| Compound | System | Theory | Remark | Result |
|---|---|---|---|---|
| amorphous phase of In-Ga-Zn-O with 3:1:1 cation stoichiometry | O atom (bonded to 1 In and 3 Zn; 2.91 Å from the defect) at an O vacancy holding one H (charge -1; as H on metal; the missing O was bonded to 3 In; nearest metals In at 1.8 Å, In at 2.0 Å, In at 2.5 Å, Zn at 2.6 Å and In at 3.6 Å) | DFT (r2SCAN) | such values missed their lab check; a learned potential made the glass; metals trap two of the electrons, and in HSE06 such forms are almost never as stable as charge +1 | electric quadrupole coupling constant C_Q of the O-17 nucleus 3.66 MHz; EFG asymmetry parameter η 0.55 |
| an isolated pair of neutral Ca and Mn atoms | lowest electronic state found, positive if the Mn end is positive | scalar-relativistic r2SCAN | - | dipole moment μ at an interatomic distance of 1.1 Å 1.00 D; dipole moment μ at an interatomic distance of 1.2 Å 0.38 D; dipole moment μ at an interatomic distance of 1.3 Å -0.32 D; dipole moment μ at an interatomic distance of 1.4 Å -1.06 D; dipole moment μ at an interatomic distance of 1.5 Å -4.53 D; dipole moment μ at an interatomic distance of 1.6 Å -4.58 D |